Calculated properties

AlGa$_2$N$_3$ (P3m1, #156) | MACE-MPA-0+D3(BJ) (machine-learned potential) | volume: 11.1 Å³ per atom
BaSrPtO4 (I4mm) | DFT-PBE (remark: doubtful) | density of states within about 0.2 eV of the Fermi level: 0.182 states/eV per atom
ordered Sc$_{0.5}$Al$_{0.5}$N (Pna2$_1$, #33) | MACE-MPA-0+D3(BJ) (machine-learned potential) | energy of formation: -1.63 eV per atom
PtTe$_2$, sheet, +4% biaxial strain in its plane | DFT-PBEsol | mean in-plane stress, positive in tension: 3.117 N/m